Task: estimate the r²SCAN on r²SCAN+rVV10 geometries result for the reaction Ge-Se + NH3 → Ge-NH2 + H-Se of one molecule with one Ge-Se bond in amorphous GeSe (mean over 3 typical bonds) (remark: barely checked against measurements; a learned potential made the glass; probably about 0.2 eV too low, to judge by coupled cluster on molecules; many such bonds gave no path; at some sites the attacked bond doesn't fully break; a higher saddle may lie on the way; at some sites a higher saddle may lie on the way).
Answer: transition-state energy (relative to the free gas and the empty glass) 1.95 eV

Task: estimate the harmonic transition-state theory on RPBE//rev-vdW-DF2 result for the reaction Ru(chd)(CO)3* → Ru(chd)(CO)2* + CO* on Al-terminated RuAl(100) precovered with 4.3 C2H5 per nm² (1.61 nm² cell, chd: 1,3-cyclohexadiene) (remark: the saddle has no imaginary mode on a rigid slab; DFT didn't follow the whole path; may be too fast, as any rise to the separated fragments isn't counted).
Answer: log10 of the reaction probability per collision from the gas (300 °C, if the layer doesn't block it) -43.5

Task: estimate the HSE06-D3(BJ)//r²SCAN+rVV10 result for the reaction O-H* + Ga(NMe2)3 → O-Ga(NMe2)2* + HNMe2 (first ligand exchange) on hydroxylated m-HfO2(-111) (2.3 terminal OH nm⁻², 2.3 bridging OH nm⁻²) (1.31 nm² cell) (remark: r2SCAN+rVV10 missed its lab check on barriers; the reference surface relaxed to a lower form; the surface rearranged as it relaxed).
Answer: activation barrier (from the adsorbed state) 0.54 eV, transition-state energy (relative to the separated reactants) -2.80 eV, reverse barrier (from the adsorbed products) 1.03 eV and overall barrier (largest rise from any state to a later one, desorption included) 0.77 eV

Q: What does HSE06-D3(BJ)//r²SCAN+rVV10 give for the reaction Se (adatom) + Si (top layer) → Se (top layer) + Si (adatom) (an adatom's exchange into the top layer) on clean Si0.75Ge0.25(001)-2×1, strained to the lattice of Si (−1.0%) (2.36 nm² cell) (remark: not checked against measurements; a bare dimer is flat rather than buckled in some state; one random arrangement of the alloy)?
A: The activation barrier is 1.62 eV and the reverse barrier is 1.19 eV.

Task: estimate the r²SCAN ΔSCF on HSE06 geometries result for an N atom (bonded to 2 Si at 1.61 to 1.64 Å with an angle of 117°; 0.0 Å from the defect's centre; 4.4 Å into the amorphous Si3N4 from the interface) at an N dangling bond (backed by two Si) (charge -1; 4.4 Å into the amorphous Si3N4 from the interface) in a stack of SiO2 on Si3N4 (remark: atoms' shifts narrowly missed their lab check; one small model of the interface).
Answer: core-level N 1s binding-energy shift (relative to the mean line inside the amorphous Si3N4 without the defect) -2.58 eV

Q: What does harmonic transition-state theory on rev-vdW-DF2 give for the reaction CH3CH(CH3)OH* → CH3CH(CH3)O* + H* on Ru(0001) precovered with 1.9 (Cp) per nm² (1.59 nm² cell) (remark: this method missed its lab check on clean surfaces' barriers; any barrier to entering the layer is left out; may be too fast, as any rise to the separated fragments isn't counted)?
A: The log10 of the reaction probability per collision from the gas (300 °C, if the layer doesn't block it) is -1.0.

Q: What does r2SCAN meta-GGA give for substitutional sulfur in cubic diamond (C) (net spin 0 μB at charge +2 and 1 μB at charge +1) (remark: such barriers missed their lab check, and real ones can be far lower)?
A: The Marcus capture barrier (electron capture at charge +2) is 2.33 eV, the classical capture barrier from the configuration-coordinate curves (hole capture at charge +1) is 1.07 eV and the Marcus capture barrier (hole capture at charge +1) is 1.17 eV.

Q: What does PBE0-D3(BJ)/SMD//B3LYP-D4 with 12 explicit outer waters give for the acid dissociation [Pt(C5H7O2)(H2O)2]⁺ ⇌ [Pt(C5H7O2)(OH)(H2O)] + H⁺ in water (ligand, in any protonation state: acetylacetonate) (remark: the same calculation in ωB97M-V/SMD missed its lab check; the method's mean absolute error on like measurements is 2.2 log units)?
A: The pKa at 25 °C is 3.1.

Q: What does rev-vdW-DF2//r²SCAN+rVV10 give for the reaction In(OH)2* + F* → In vacancy + InF(OH)2(g) at a top In atom (originally bonded to 3 O and 3 F) on fluorinated In2O3(111) surface of the bixbyite phase at a F coverage of 3.4 nm⁻² (1.78 nm² cell) (remark: not checked against measurements)?
A: The desorption energy of the etch product is 5.71 eV.

Q: What does r²SCAN on HSE06 geometries give for Al on Ge's site next to interstitial H in α-quartz GeO2 [P3121] (charge +1, spin 1/2, about C1 symmetry) (remark: HSE06, which gave the structure, may spread the hole too far)?
A: The net spin on all the Al atoms is -0.01 electrons, the net spin on all the Ge atoms is -0.02 electrons, the net spin on all the H atoms is 0.00 electrons and the net spin on all the O atoms is 1.03 electrons.

Task: estimate the G0W0@ωB97X-D3(BJ)//ωB97X-D3(BJ) result for gaseous Ni(CO)2(N2) (name: dicarbonyl(dinitrogen)nickel) (remark: not checked against measurements).
Answer: binding energy of occupied level 13 (counted from the highest, with levels of like energy grouped) 34.8 eV and binding energy of occupied level 14 (counted from the highest, with levels of like energy grouped) 35.1 eV

Task: estimate the HSE06 hybrid DFT result for an aluminum substitutional on silicon paired with a hafnium substitutional on silicon in low quartz (SiO2) (charge 0, spin 1/2, about C1 symmetry, nucleus: Hf with 4 O at 1.90 to 2.01 Å, part of the defect, 2.01 Å from the atom with the most spin) (remark: HSE06, which gave the structure, may spread the hole too far; the isotropic part lacks core polarization).
Answer: isotropic ¹⁷⁷Hf hyperfine coupling a -19.3 MHz and axial ¹⁷⁷Hf hyperfine coupling b (A∥ = a + 2b) 5.33 MHz